strained cells' stresses (r2SCAN) predicts that trigonal Ca3Mg2Cu2As4 (P-3m1, #164) has a longitudinal modulus CL as entered in AMSET of 123 GPa.
DFT-r2SCAN predicts that cubic TiIr2Be (Fm-3m, #225) has a K0 of 261 GPa.
DFT-r2SCAN predicts that the (100) facet of orthorhombic Ba3AlO4F (Pnma, #62) has an E_surf of 0.73 J/m^2.
r2SCAN, from the Fermi surface gives tetragonal Zr2O3 (dizirconium trioxide) (P-4m2, #115) an average plasma frequency ωp of 2.05 eV.
r2SCANh gives monoclinic Sr2Bi2ZnTi3O12 (Cm, #8) a calculated energy band gap of 3.91 eV.
DFT-r2SCAN predicts that the (01-12) surface of Co4Cr2O9 (P-3c1) has an E_surf of 1.66 J/m^2.
rev-vdW-DF2 predicts that Cs4Ba3Bi(CO3)4SeF3 (P-6m2) has a ρ_calc of 4.53 g cm⁻³ and an energy relative to the most stable decomposition products of 31 meV per atom.
Boltzmann equation in PET-MAD, on a structure that the potential relaxed and DFT didn't gives jadeite (NaAlSi2O6) (C2/c) (temperature: 300) a phonon MFP at 50% of cumulative κL at room temperature from the Boltzmann transport equation with an MLIP of 29.9 nm, an a-axis lattice thermal conductivity at room temperature (BTE, machine-learned potential) of 6.87 W/(m·K), a b-axis lattice thermal conductivity at room temperature (machine-learned interatomic potential, phonon BTE) of 7.08 W/(m·K) and a c-axis phonon thermal conductivity κph at room temperature (Boltzmann transport equation, MLFF) of 11.01 W/(m·K). In the lab, it shows a thermal conductivity of 6.661 W/(m K) (jadeite) and a thermal conductivity of 5.611 W/(m K) (jadeite, 298 K).
BSE on r2SCAN gives orthorhombic ZnGaNOF6 (Pnma, #62) (element: N) a BSE depth of the lowest-energy N K-edge XAS peak below the CBM of 8.2 eV and a nitrogen K-edge XANES linear dichroic signal of 25.05 Mb.
an optimally tuned hybrid (PBE-based, with a spin-orbit correction) predicts that tetragonal Cs5Ta2Nb3O10F10 (I4/m, #87) has an offset of the lowest direct gap above the band gap, calculated with the optimally tuned hybrid of 0.05 eV.
a thermal average over PBEsol's bands (fitted to HSE06's, with spin-orbit coupling) gives Y2TeS2 (P-3m1) (carriers: holes) a valence-band conductivity effective mass based on HSE06 bands of 0.557 m_0.
r2SCAN's bands fitted to HSE06's (with spin-orbit coupling) predicts that rhombohedral PbSb2Te4 (R-3m, #166) (temperature: 600, bands: hse06, carriers: holes, doping: 19) has a HSE06+SOC band gap of the bands used of 0.12 eV.
AMSET without the carriers' screening of phonons (r2SCAN's bands fitted to HSE06's, with spin-orbit coupling) predicts that rhombohedral Li2HfTiRhIrGeSi (R3m, #160) (temperature: 900, bands: hse06, carriers: holes, doping: 19) has a μp at 900 K from AMSET of 8 cm2/V·s, a second-best-axis μp at 900 K computed with AMSET of 9 cm2/V·s, a Fröhlich scattering fraction for holes in the impurity-free crystal at 900 K of 92 %, an intrinsic hole–polar-phonon scattering rate at 900 K of 147.3 per ps, an AMSET-calculated mobility at 900 K for a hole concentration of 10¹⁹ cm⁻³ of 7 cm2/V·s and an AMSET-predicted p-type electrical conductivity at a carrier density of 10¹⁹ cm⁻³ and T = 900 K of 12 S/cm.
r2SCAN+rVV10 gives InSbS3 (R3m) a formation energy from the elements of -0.50 eV atom⁻¹.
strained cells' stresses (r2SCAN+rVV10) predicts that trigonal Rb2Na2Sn2Sb2BrCl (P-3m1, #164) has a longitudinal modulus CL as entered in AMSET of 44 GPa.
DFT-r2SCAN gives trigonal SnBi2Sb2 (P-3m1, #164) a net spin moment of 0.00 μB/atom.
r2SCAN+rVV10 gives cubic InAl3As4 (P-43m, #215) a net spin moment of 0.00 μB/atom.
HSE06+D3 gives rhombohedral Bi2SnSe4 (R-3m, #166) a formation energy from the elements of -0.43 eV atom⁻¹.
DFT-HSE06 predicts that orthorhombic K2LiVO4 (Cmc21, #36) has a calculated energy band gap of 5.60 eV.
r2SCAN, quasi-harmonic to first order gives rhombohedral YBO3 (yttrium orthoborate) (R-3c, #167) an αV/3 at room temperature (r2SCAN) of 2.4 10⁻⁶/K, a mean linear CTE (300–1000 K, r2SCAN) of 3.5 10⁻⁶/K, a r2SCAN-calculated mean Grüneisen constant at room temperature of 0.44 and a r2SCAN thermal pressure coefficient at room temperature of 1.01 MPa/K.
r2SCANh predicts that CsHf6O2(CN2)3F15 (Cm) (remark: without LO-TO splitting) has a top zone-centre optical mode of 2260 cm⁻¹.
r2SCAN+rVV10 predicts that orthorhombic Cs2BaCdBi2 (Pmc21, #26) has a ρ_calc of 6.31 g cm⁻³, an energy relative to the most stable decomposition products of -15 meV per atom and a cohesion energy of 2.40 eV atom⁻¹.
r2SCAN+U predicts that orthorhombic Ba2Pb2Mn3O10 (Cmce, #64) has a ρ_calc of 7.17 g cm⁻³ and an energy relative to the most stable decomposition products of 54 meV per atom.
DFT-r2SCAN gives the (01-12) facet of rhombohedral Li4ZnGa2 (R-3m, #166) an E_surf of 0.74 J/m^2.
r2SCAN+rVV10 gives the (21-30) facet of 4H-gallium monoarsenide an E_surf of 0.86 J/m^2. When GaAs (F-43m) is measured, the surface energy is 0.87 J/m² ((110) face, fracture energy, fracture experiments).
perturbation theory (r2SCAN) predicts that Ag3Sn5P6 (I-43m) (temperature: 900, bands: hse06, carriers: electrons, doping: 19) has an electronic relative permittivity εel provided to AMSET of 15.5.
DFT-r2SCAN gives tetragonal Ge (germanium) (P41212, #92) a net spin moment of 0.00 μB/atom.
DFT-r2SCAN predicts that the (01-18) facet of rhombohedral NaTaO3 (sodium metatantalate) (R-3c, #167) has an IP of 7.16 eV.
r2SCAN+rVV10 predicts that triclinic Mg3Cd5Se16 (P1, #1) has a net spin moment of 0.00 μB/atom.
DFT-r2SCAN predicts that tetragonal BaLaRe2N6 (P4/mmm, #123) has a ρ_calc of 9.71 g cm⁻³, an energy relative to the most stable decomposition products of 105 meV per atom, a cohesion energy of 5.66 eV atom⁻¹ and a D(EF) of 0.27 per eV per atom.
r2SCAN+rVV10 gives the (116) surface of CsAu2Cd2 (I4/mmm) an E_surf of 0.54 J/m^2.
r2SCAN+U predicts that KTl3Cu4O4 (Cm) (temperature: 300) has a c-axis lattice thermal conductivity at room temperature from the Boltzmann transport equation with r2SCAN+U of 0.50 W/(m·K).